Computed values

DFT (r2SCAN) run on La2AlGe3 (Pmm2) finished: bare intraband plasma frequency ħω_p = 3.70 eV, lowest principal unscreened plasma frequency = 2.92 eV, position of the lowest plasmon resonance = 13.90 eV, plasmonic FOM (−Re ε/Im ε) at 633 nm = 0.57, solar absorptance of an opaque sample = 39 %, daylight transmittance of a 10 nm film = 34 %
DFT (r2SCAN) run on Mg4HfPt5 (P4/mmm) finished: bare intraband plasma frequency ħω_p = 5.94 eV, lowest principal unscreened plasma frequency = 5.68 eV, position of the lowest plasmon resonance = 15.05 eV, plasmonic FOM (−Re ε/Im ε) at 633 nm = 1.1, solar absorptance of an opaque sample = 27 %, daylight transmittance of a 10 nm film = 37 %
DFT (r2SCAN) run on WMoSi4 (C2/m) finished: bare intraband plasma frequency ħω_p = 2.54 eV, lowest principal unscreened plasma frequency = 2.39 eV, position of the lowest plasmon resonance = 22.07 eV, onset of interband transitions = 0.88 eV, solar absorptance of an opaque sample = 56 %, daylight transmittance of a 10 nm film = 26 %
DFT (r2SCAN) run on SrCu2Ga3 (Cmcm) finished: bare intraband plasma frequency ħω_p = 3.20 eV, lowest principal unscreened plasma frequency = 1.90 eV, position of the lowest plasmon resonance = 13.38 eV, solar absorptance of an opaque sample = 41 %, daylight transmittance of a 10 nm film = 16 %, width of the hyperbolic region = 0.15 eV
DFT (r2SCAN) run on La6RhIr2Pd (R3) finished: bare intraband plasma frequency ħω_p = 2.28 eV, position of the lowest plasmon resonance = 10.59 eV, solar absorptance of an opaque sample = 48 %, daylight transmittance of a 10 nm film = 31 %, width of the hyperbolic region = 0.00 eV, interband ε2 averaged over 800–2500 nm = 33
r2SCAN+rVV10 run on NbBi (Pmma) finished: bare intraband plasma frequency ħω_p = 3.77 eV, lowest principal unscreened plasma frequency = 2.83 eV, position of the lowest plasmon resonance = 18.01 eV, solar absorptance of an opaque sample = 44 %, daylight transmittance of a 10 nm film = 18 %, width of the hyperbolic region = 0.00 eV
DFT (r2SCAN) run on Ca3Ru2Ge4 (C2/m) finished: bare intraband plasma frequency ħω_p = 2.79 eV, lowest principal unscreened plasma frequency = 1.81 eV, position of the lowest plasmon resonance = 15.31 eV, solar absorptance of an opaque sample = 50 %, daylight transmittance of a 10 nm film = 33 %, width of the hyperbolic region = 0.00 eV
DFT (r2SCAN) run on LaNiAuGe2 (I-4m2) finished: bare intraband plasma frequency ħω_p = 4.89 eV, lowest principal unscreened plasma frequency = 4.29 eV, position of the lowest plasmon resonance = 13.89 eV, solar absorptance of an opaque sample = 47 %, daylight transmittance of a 10 nm film = 27 %, width of the hyperbolic region = 0.00 eV